With TPSS, we obtain for Li3Ba2SrP3 (R32) (remark: doubtful: it includes the strain energy of another functional's geometry) an E_mix (ref. LiSrP and LiBaP, both P6̄m2) of 6.817 meV atom⁻¹.